F⁻ formation from gaseous CF₄ by electron-induced ion-pair dissociation, leaving CF₃⁺ / r2SCAN-D4//ωB97X-D3(BJ) (remark: not checked against measurements) / thermochemical threshold energy at 0 K: 11.23 eV
4H-SiC (#186), (Cl_C–V_Si) defect complex, 4H polytype, charge +1, spin 1, on the hexagonal site of Si and the quasi-cubic site of C, about Cs symmetry, nucleus: Si with 4 C at 1.83 to 1.91 Å, 1.83 Å from the atom with the most spin, mean of 4 alike / DD-PBE0 on HSE06 geometries / net spin on the atom (in its Voronoi cell): 0.011 electrons
amorphous HfSiO4, reaction Hf-O + H2O → Hf-OH + H-O of one molecule with one Hf-O bond, at one 2.07 Å bond picked as typical, with the attacked Hf bonded to 6 O, and the leaving O to 3 Hf at angles of 98° and 138° to the bond / PBE0-D3(BJ) on r2SCAN+rVV10 geometries (remark: not checked against measurements; a learned potential made the glass; other bonds change too; the search is unsure in glasses with a metal) / energy of the molecule beside the bond before it reacts (relative to the free gas and the empty glass): -1.12 eV
(101) face of alpha-cristobalite SiO₂ carrying 4.9 hydroxyls per square nanometre as single silanols, Si atom (in C7H9O2Si; bonded to 2 O and C, and to O of the surface) of the adsorbed product of the step O-SiPh(OMe)2* + H2O → O-SiPh(OH)(OMe)* + MeOH (earlier: SiPh(OMe)3 binds at O-H and loses OMe as MeOH), coverage 0.61 per nm² / PBEsol ΔSCF on r2SCAN+rVV10 geometries (remark: its lab check passed, but had no case like this; the product may have lower forms) / core-level Si 2p3/2 binding energy (from the vacuum level of the adsorbate-free surface, calibrated to one measured line): 107.54 eV / core-level Si 2p3/2 binding-energy shift (relative to the substrate's own line): -0.86 eV